Computed values

compound; case; theory; remark; triplet–quintet electronic energy gap, E(triplet) − E(quintet) [eV]
gaseous OsBr3⁻; quintet, anion of: osmium tribromide; B2GP-PLYP-D3(BJ)//ωB97X-D3(BJ); -; 0.51
gaseous MoSF⁻; quintet, anion of: fluorosulfidomolybdenum; ωB97M-V//ωB97X-D3(BJ); a ground state's spin is unsure; 0.03
gaseous Ru(OH)⁻; quintet, anion of: hydroxoruthenium; B2GP-PLYP-D3(BJ)//ωB97X-D3(BJ); "the triplet is spin-contaminated, so the true gap may differ much; a ground state's spin is unsure"; 0.29
gaseous MoCl(OMe); name: chloro(methoxo)molybdenum; r²SCAN-D4//ωB97X-D3(BJ); -; 0.74
gaseous W(NO)⁺; quintet, cation of: nitrosyltungsten; PBE0-D3(BJ)//ωB97X-D3(BJ); "the triplet is spin-contaminated, so the true gap may differ much; a ground state's spin is unsure"; 0.17
gaseous FeOBr⁺; quintet, cation of: bromooxoiron; PBE0-D3(BJ)//ωB97X-D3(BJ); the triplet is spin-contaminated, so the true gap may differ much; 0.55
gaseous CoCl2(SMe2)⁺; quintet, cation of: dichloro(dimethyl sulfide)cobalt; PBE0-D3(BJ)//ωB97X-D3(BJ); "the triplet is spin-contaminated, so the true gap may differ much; a ground state's spin is unsure"; 0.22
gaseous FeH2(CO); name: carbonyldihydridoiron; r²SCAN-D4//ωB97X-D3(BJ); a ground state's spin is unsure; -0.25
gaseous NiO2; name: nickel dioxide; r²SCAN-D4//ωB97X-D3(BJ); "the triplet is spin-contaminated, so the true gap may differ much; a ground state's spin is unsure"; -0.21
gaseous VCp; name: (cyclopentadienyl)vanadium; PBE0-D3(BJ)//ωB97X-D3(BJ); the triplet is spin-contaminated, so the true gap may differ much; 0.44
gaseous CoClBr⁺; quintet, cation of: bromochlorocobalt; PBE0-D3(BJ)//ωB97X-D3(BJ); the triplet is spin-contaminated, so the true gap may differ much; 0.55
gaseous MnMe(CO)2; name: dicarbonyl(methyl)manganese; B2GP-PLYP-D3(BJ)//ωB97X-D3(BJ); "the triplet is spin-contaminated, so the true gap may differ much; spin-contaminated"; 0.52
gaseous Ru(dmae)⁻; quintet, anion of: (2-dimethylaminoethoxo)ruthenium; B2GP-PLYP-D3(BJ)//ωB97X-D3(BJ); -; 0.41
gaseous Nb(NEt2); name: (diethylamido)niobium; PBE0-D3(BJ)//ωB97X-D3(BJ); the triplet is spin-contaminated, so the true gap may differ much; 0.59
gaseous CoOI2⁻; quintet, anion of: diiodooxocobalt; B2GP-PLYP-D3(BJ)//ωB97X-D3(BJ); the triplet is spin-contaminated, so the true gap may differ much; 1.17
gaseous Re(OH)2⁻; quintet, anion of: dihydroxorhenium; B2GP-PLYP-D3(BJ)//ωB97X-D3(BJ); -; 0.34
gaseous OsBr⁻; quintet, anion of: osmium monobromide; PBE0-D3(BJ)//ωB97X-D3(BJ); the triplet is spin-contaminated, so the true gap may differ much; 0.65
gaseous WCl2Br⁻; quintet, anion of: bromodichlorotungsten; B2GP-PLYP-D3(BJ)//ωB97X-D3(BJ); the triplet is spin-contaminated, so the true gap may differ much; 0.52
gaseous MnO2⁻; quintet, anion of: manganese dioxide; PBE0-D3(BJ)//ωB97X-D3(BJ); -; 0.63
gaseous CrOF⁻; quintet, anion of: fluorooxochromium; PBE0-D3(BJ)//ωB97X-D3(BJ); -; 0.54
gaseous CoOF; name: fluorooxocobalt; r²SCAN-D4//ωB97X-D3(BJ); the triplet is spin-contaminated, so the true gap may differ much; 0.91
gaseous MoMe(CO)⁻; quintet, anion of: carbonyl(methyl)molybdenum; r²SCAN-D4//ωB97X-D3(BJ); a ground state's spin is unsure; -0.03
gaseous Fe(C4H6); name: (butadiene)iron; PBE0-D3(BJ)//ωB97X-D3(BJ); the triplet is spin-contaminated, so the true gap may differ much; 0.54
gaseous VCl2⁻; quintet, anion of: vanadium dichloride; ωB97M-V//ωB97X-D3(BJ); -; 0.19